Simulation summary

B2 FeCo, -2.4% biaxial strain parallel to (001) by GGA-PBEsol → D_calc 8.848 g/cm3, mean nearest-neighbour distance 2.411 Å, min. Fe–1NN distance 2.411 Å, maximum first-shell bond length around iron 2.411 Å, out-of-plane strain ε⊥ for the (001) orientation 3.126 %; vs measured: unstrained FeCo (wairauite, Pm-3m): density 8.23 g/cm³ (calculated from X-ray cell)
high quartz (silica), external pressure of 2.5 GPa by GGA-PBE → volume change -1.845 %